First-principles data

* amorphous InGaZnO4 (cooled at 3 K/ps), 11 O atoms (those within 4 Å of the defect) at interstitial H (charge -1; as H on metal; nearest metals Zn at 1.6 Å, Zn at 1.7 Å, Ga at 2.7 Å, In at 2.9 Å and In at 3.3 Å): r²SCAN (remark: not checked against measurements; a learned potential made the glass; usually not the lowest form at this charge; without the cell's charged background, about 0.2 eV higher per unit of positive charge) average initial-state O 1s BE shift vs. the same atoms in the defect-free cell -0.19 eV